Calculated properties

- PbSnBa2O6 [P4/mmm], P = 10 GPa: MACE-MPA-0 (machine-learned potential) V/N 14.5 Å³ per atom
- Mo3Ta2ZrC6 [P2/m], biaxially strained by +2.4% in the (001) plane: PET-MAD-S 1.6 (machine-learned potential) V/N 11.2 Å³ per atom
- SnHfO4 [P2_12_12]: DFT (PBE) (remark: doubtful) hole effective mass (harmonic mean over directions) 2.496 m_0
- AgC6 [P6/mmm]: DFT (LDA) electronic DOS in a window of about ±0.2 eV centered on the Fermi energy 0.131 states/eV per atom